DFT results

PET-MAD-S 1.6 (machine-learned potential) predicts that Al2GaAs3 (I-4m2, no. 119) (+2% axial strain along [001] at fixed cross-section) has an energy relative to the unstrained structure of 2.950 meV/atom and a uniaxial stress σ (positive in tension) of 2.046 GPa.